First-principles data

According to G0W0 from r2SCAN, Cs2RbAs7 in P1 (start: r²SCAN) has a minimum direct G0W0 band gap (r2SCAN starting point) of 2.22 eV and an energy of the minimum direct gap above E_g in r²SCAN-based G₀W₀ of 0.00 eV.

At the G0W0 from r2SCAN level, rhombohedral arsenic trisulfide (As2S3) in R3c, no. 161 (start: r²SCAN) shows a minimum direct G0W0 band gap (r2SCAN starting point) of 2.73 eV and an energy of the minimum direct gap above E_g in r²SCAN-based G₀W₀ of 0.11 eV. In the lab, As2S3 (phase not stated) shows a smallest direct gap of 2.9 eV (single crystal, optical absorption and reflectivity).